DFT results

scandium hafnium antimonide Sc3Hf2Sb3 (space group P6_3/mcm, no. 193), Sb-site In (InSb), site fraction 1/12; r²SCAN; substitution energy 1.13 eV
lithium aluminum lead oxide LiAlPb2O6 (space group R3, no. 146); LAK; calculated widest gap near the Fermi level 1.340 eV; calculated gap between filled and empty levels 1.340 eV
nickel molybdenum aluminum boride Ni3MoAl2B4 (space group Cm, no. 8); SevenNet-l3i5 (machine-learned potential) (remark: doubtful: it relaxed to a cell whose proportions differ from the given one's by over 8%); volume 10.0 Å³ per atom
ScHfRhCo intermetallic (space group F-43m, no. 216), (110) surface, slab thickness = 6.7 Å; GGA-PBEsol; largest spin moment on one atom 0.000 μB
AuCuGa2O4 (space group P-6m2), (11-20) surface, 7.5 Å film; r2SCAN+D4; surface energy 1.38 J/m²
YNiSiN (100) surface (space group P4/nmm, no. 129), slab thickness = 9.0 Å; mBEEF; density of states within about 0.2 eV of the Fermi level 0.561 states/eV per atom
indium gold zirconium telluride InAuZrTe3 (space group P2_1/m, no. 11); r²SCAN (remark: doubtful: it includes the strain energy of another functional's geometry); energy of formation -0.59 eV per atom
ordered BaMg0.5Zn0.5Ge (space group C2/m, no. 12); r2SCAN+D3(BJ)-ATM; density of states within about 0.4 eV of the Fermi level 0.218 states/eV per atom